According to DFT (r2SCAN), an O atom (bonded to 2 In and 1 Ga; 3.70 Å from the defect) at interstitial H (charge -1; as a hydroxyl; nearest metals Ga at 2.5 Å, In at 2.6 Å, Zn at 2.6 Å, Zn at 3.0 Å and In at 3.1 Å) in amorphous In-Ga-Zn-O (In:Ga:Zn = 3:2:1) (remark: such values missed their lab check; a learned potential made the glass; it may ionize in a larger cell; metals trap two of the electrons, and in HSE06 such forms are almost never as stable as charge +1; includes a lasting rearrangement of the glass) has a quadrupole coupling C_Q of ¹⁷O of 4.78 MHz and a field-gradient asymmetry η of 0.71. At the hybrid DFT (HSE06) level, C on O's site in MgO in Fm-3m (net spin 1 μB at charge +3 and 2 μB at charge +2, in a metastable form at charge +3) (remark: it has rearranged away from the named sites; one charge is never the lowest (negative U); such energies were too low in their lab check) shows a vertical emission energy if radiative (electron capture at charge +3) of 2.77 eV and a vertical photoionization energy (hole release from charge +3) of 3.77 eV. At the RPBE level, trivalent Ge center back-bonded to two Ge atoms and one O atom near the Ge(001)/HfO₂ interface (0.4 Å into the Ge from interface 2, the lower (001) face of Ge against HfO2, total charge 0, reaction: Ge-H + H′2 → Ge-H′ + HH′) (remark: one path at one site in one model; an end point may not be fully relaxed; more than one step, with one saddle converged; not checked against measurements) shows an energy of the transition state relative to the neutral passivated site alone and H2 in the gas of 1.43 eV. At the hybrid DFT (HSE06) level, an O vacancy near the interface of ZrO₂/SiO₂ on Si(001) (1.8 Å into the amorphous ZrO2 from interface 3, the second interface of SiO2 with ZrO2, at a site bonded to 3 Zr) (remark: one site in one model; a lower structure may be missing; this method missed its lab check) shows an effective correlation energy U (charge +1) of 0.25 eV. According to HISS, interstitial H in amorphous In-La oxide (In:La = 5:1) (mean over sites) (remark: a learned potential made the glass; not checked against measurements; some of its traps are shallow in r2SCAN, and may ionise in a larger cell) has a transition level below conduction band (+1/-1) of -0.39 eV and a transition level below conduction band (+1/-1, after any downhill hop at each charge) of -0.39 eV. According to HSE06 at r²SCAN's lattice, a V_Ga-Hᵢ pair in CuAu-I ordered In₀.₅Ga₀.₅As (In and Ga in alternate (001) planes (the real alloy is mostly random), charge -2, Cs symmetry, local vibrational mode: the highest of 3, mainly a stretch of As-H) has a harmonic wavenumber (64-site cell, one k-point) of 2205 cm-1. According to r²SCAN+rVV10, a Si atom (bonded to N and 3 C; one of 2 alike) of intact adsorbed SiMe3(NHSiMe3) on clean (100) surface of germanium with p(2×2) ordering of buckled dimers (coverage 0.78 per nm²) has a bond length Si-N of 1.83 Å, a shortest bond length Si-C of 1.85 Å, a longest bond length Si-C of 1.87 Å and a height above the adsorbate-free surface's top heavy atom of 2.4 Å. According to hybrid DFT (HSE06), Ga on Si's site next to Zr on Si's site in α-quartz SiO2 in P3221 (charge 0, spin 1/2, about C1 symmetry, nucleus: Si with 4 O at 1.61 to 1.63 Å, 3.21 Å from the atom with the most spin) (remark: HSE06, which gave the structure, may spread the hole too far; the isotropic part lacks core polarization) has an isotropic ²⁹Si hyperfine coupling a of 0.45 MHz and an axial ²⁹Si hyperfine coupling b (A∥ = a + 2b) of -0.41 MHz.